First-principles data

| Formula | Symmetry | Method | Remark | Result |
|---|---|---|---|---|
| RaBa3N2F2 | Cm | r2SCAN | - | average volume per atom 23.5 Å³ per atom |
| NaAlP | C2/m | diffusion Monte Carlo on cohesion (with LDA's fixed nodes) | - | atomisation energy per atom calculated with diffusion QMC 3.24 eV per atom |
| Fe4O5 | Cmcm | the RPA on a reaction (on r2SCAN's orbitals, with some energies from r2SCAN) | from its rivals | average discharge voltage to a 0.05 V cutoff vs. Li metal (RPA) 1.55 V |
| Ba4FeNbO8 | P21/c | r2SCAN+U | - | elastic shear modulus 37 GPa; Young modulus 95 GPa |
| orthorhombic Y2TiO5 | - | HSE06 | - | calculated band gap Eg 5.19 eV |
| PrMg2Ni | Cmcm | r2SCAN | 4f moments left out | net magnetic moment μ 0.00 Bohr magnetons per atom |
| Cu3Au-type TiZn3 | - | r2SCAN | - | largest atomic magnetic moment 0.70 Bohr magnetons; magnetization 0.00 T; spin polarization ratio at the Fermi energy (absolute value) 0.00 %; E(lowest non-FM order) − E(FM) -26 meV per magnetic atom |
| MgMo2O4 | Fd-3m | r2SCANh | - | calculated smallest direct gap 2.49 eV; density ρ 5.70 g/cm^3; energy above the convex hull of competing phases 119 meV atom⁻¹ |
| RaMn2As2 | I4/mmm | r2SCAN | - | average volume per atom 24.4 Å³ per atom |
| KNa2YBr6 | R3 | diffusion Monte Carlo on cohesion (with LDA's fixed nodes, against r2SCAN+rVV10) | - | DMC correction to the cohesive energy 0.01 eV per atom |
| (011)-oriented Ti3ZnN surface | Cmcm | r2SCAN | - | surface energy per unit area 2.11 J m-2 |
| YN | P63/mmc | r2SCAN+rVV10 | - | incompressibility 140 GPa |
| FeIr3 | P-6m2 | r2SCAN | - | largest atomic magnetic moment 3.08 Bohr magnetons; magnetization 0.00 T; spin polarization ratio at the Fermi energy (absolute value) 0.00 %; E(lowest non-FM order) − E(FM) -40.3 meV per magnetic atom |
| POClF2 | Pnma | HSE06+D3 | - | ΔEf -2.11 eV per atom |
| YIn3N4 | Cm | r2SCAN | - | elastic shear modulus 45 GPa; Young modulus 121 GPa |
| W3Mn20C6 | R-3m | r2SCAN | - | average volume per atom 10.8 Å³ per atom |